Computed values

compound  space group  case  observed  theory  result
Mg2RhPd  Fm-3m  -  -  PBEsol  density 7.16 g/cm³; states at Fermi level 0.26 per eV per atom
CaTi₂N₃  P3̄m1  -  -  r2SCAN  density 4.57 g/cm³; energy above competing phases 21 meV/atom; cohesive energy 6.02 eV/atom; states at Fermi level 0.20 per eV per atom
LiIO₂F₂  Cmcm  -  -  r2SCAN+rVV10  density 4.37 g/cm³; energy above competing phases 6 meV/atom; cohesive energy 3.32 eV/atom
RhH  Fm-3m  no spin  -  r2SCAN  density 10.72 g/cm³; cohesive energy 3.82 eV/atom; states at Fermi level 1.23 per eV per atom
LaSn2  Cmmm  -  -  r2SCAN  density 7.01 g/cm³; energy above competing phases 15 meV/atom; cohesive energy 4.20 eV/atom; states at Fermi level 0.44 per eV per atom
Ir₃Zn₂Ge  P6̄2m  -  -  r2SCAN  density 15.30 g/cm³; energy above competing phases 97 meV/atom; cohesive energy 4.86 eV/atom; states at Fermi level 0.51 per eV per atom
β-B2O3  Cmc21  -  density = 3.11 g/cm³ (B2O3-II); B2O3 (phase not stated): cohesive energy = 748.81 kcal/mol (single crystal, 0 K)  r2SCAN  density 3.10 g/cm³; energy above competing phases 11 meV/atom; cohesive energy 6.71 eV/atom
Ti4HgInC2  P-6m2  -  -  r2SCAN  density 7.36 g/cm³; energy above competing phases 2 meV/atom; states at Fermi level 0.42 per eV per atom